First-principles data

At the r2SCAN meta-GGA level, the RaGaAs (11-20) surface (P3m1, No. 156) (13.1 Å slab) shows a γ_surf of 0.39 J/m². At the optB88-vdW level, the CsLaSTe (11-20) surface (R3m, No. 160) (6.7 Å slab) shows an electron affinity of 2.53 eV. According to GGA-PBEsol, the HNiOCl (010) surface (R3m, No. 160) (9.7 Å slab) has a magnetization M of 0.50 μ_B/atom. According to HSE06 hybrid DFT, the hexalithium uranate (10-11) surface (R-3m, No. 166) (10.3 Å slab) has a computed direct gap Eg,dir of 4.147 eV. At the HSE06 hybrid DFT level, a Te atom occupying a Sb lattice site (Te_Sb) in Ca3NSb (P63/mmc, No. 194) (1 out of 6) shows a computed largest energy gap near the Fermi level of 1.278 eV and a computed gap between the highest occupied and lowest unoccupied levels of 0.000 eV. At the AM05 level, the WNi2 (10-10) surface (P6/mmm, No. 191) (3.5 Å slab) shows a magnetization M of 0.41 μ_B/atom. At the HSE06 hybrid DFT level, Te substituting for S (site 1 of 3) in Zn2SSe (Cm) (1 in 9) shows a computed largest energy gap near the Fermi level of 2.607 eV and a computed gap between the highest occupied and lowest unoccupied levels of 2.607 eV. According to SOGGA, the Ru5Rh (11-20) surface (P-6m2, No. 187) (8.1 Å slab) (remark: doubtful: it includes the strain energy of another functional's geometry) has a γ_surf of 3.94 J/m². At the GGA-PBEsol level, RbFe2Te3 (Cmcm, No. 63) shows a mean density of states in a window of roughly ±0.4 eV centred on EF of 0.801 states/eV per atom and a maximum atom-resolved spin moment of 2.226 μB. At the r2SCAN+D3(BJ)-ATM level, ScHfTaO6 (P42nm, No. 102) shows a direction-averaged hole mass mh (harmonic mean) of 2.064 m₀. According to rVV10, a sheet of FeGeOSe (Pca21, No. 29) (1-layer) (remark: not the ground state) has a work function Φ of 4.40 eV. According to r2SCAN meta-GGA, a Nb atom occupying a W lattice site (Nb_W) in WMnRu2 (Fm-3m, No. 225) (1 out of 8) (remark: doubtful: it includes the strain energy of another functional's geometry) has an energy of substitution of -0.85 eV. According to PET-OMat-S (machine-learned potential), N substituting for S (3-fold site) in TlCuHfS3 (Cmcm) (1 in 18) has an energy of substitution of 1.51 eV. At the HSE06 hybrid DFT level, the CdHg2Se2Te (100) surface (Cmc21, No. 36) (6.6 Å slab) shows an ionisation energy of 6.04 eV. At the DFT-LDA level, NaGaSe2 (I-42d) shows a volume of 25.2 Å3/atom. According to HSE12s, Ti4BiSb3 (R3, No. 146) has a computed VBM–CBM gap of 0.00 eV. According to r2SCAN meta-GGA, Zr3NiO (Cmcm) has a lattice constant a of 3.336 Å, a unit cell dimension b of 10.94 Å and a c lattice constant of 8.790 Å. According to PET-OMAD-S (machine-learned potential), K2CdSiTe4 (I-42m, No. 121) (remark: without LO-TO splitting) has a highest Γ-point phonon frequency of 334 1/cm. At the HISS+SOC level, the Hf2Pt2AlSb (110) surface (I-42d, No. 122) (6.6 Å slab) (remark: doubtful: it includes the strain energy of another functional's geometry) shows a γ_surf of 2.04 J/m². According to r2SCAN meta-GGA, Se substituting for Cl (3-fold site) in CsBeCl3 (C2/m) (1 in 18) has a computed largest energy gap near the Fermi level of 4.264 eV and a computed gap between the highest occupied and lowest unoccupied levels of 1.322 eV. According to GGA-PBEsol, a Sb atom occupying a Cu lattice site (Sb_Cu) (site 2 of 2) in BaCu3O4 (Cmmm, No. 65) (1 out of 12) (remark: doubtful: the moment doesn't fit the electron count, so bands are partly filled on this k-mesh) has a mean density of states in a window of roughly ±0.4 eV centred on EF of 0.308 states/eV per atom, a DOS spin polarization near EF of -2.72 %, a total spin moment per cell of 0.919 μB and a maximum atom-resolved spin moment of 0.309 μB. At the HSE06 hybrid DFT level, Ca4Rh4SnSi2GeN4 (Pm, No. 6) shows a mean density of states in a window of roughly ±0.4 eV centred on EF of 0.145 states/eV per atom and a ΔE_mix vs. P21/m Ca2Rh2SiGeN2 and P21/m Ca2Rh2SnSiN2 of 3.824 meV per atom. At the GGA-PBEsol level, Nb2Pt3 (Immm) shows a volume of 15.7 Å3/atom. At the GGA-PBEsol level, the (11-20) surface of IrCo2Ni (P-6m2) (5.2 Å film) shows a work function Φ of 4.83 eV.